Calculated properties

phonons alone in r²SCAN, at 300 K run on NbNi4P2 in P42/mnm finished: mean free path of electrons at 300 K in r2SCAN, with any correction for spin-orbit coupling = 3.3 nm, phonon-limited resistivity at 300 K = 55.51 μΩ cm
r²SCAN+rVV10 run on ZnN6 in P21/c (remark: with a line 84% as strong at 134 cm⁻¹) finished: strongest Raman line between 120 and 400 cm⁻¹ = 146 cm⁻¹
DFT (r2SCAN) run on CaPr2BeO5 in Pna21 finished: shear modulus = 77 GPa, Young's modulus = 197 GPa
DFT (r2SCAN) run on In2Th3C(110) in Cmmm finished: surface energy = 1.1 J/m²